| compound | space group | method | result |
|---|---|---|---|
| tetragonal Si₁₆BC₁₄N | P-42m, No. 111 | DFT (r2SCAN) | ρ 3.20 g/cm³; E_coh 6.31 eV/atom |
| PtSiP4 | P21/c | DFT (r2SCAN) | ρ 6.11 g/cm³; signed distance to the hull of all other phases (positive above) 18 meV/atom; E_coh 4.44 eV/atom |